DFT results

Ba2MgF6 in I4/mmm by AFQMC on cohesion (against r2SCAN) => AFQMC correction to the cohesive energy -0.07 eV/atom
F3TlZn in Pm-3m by AFQMC on cohesion (against r2SCAN) => AFQMC correction to the cohesive energy 0.01 eV/atom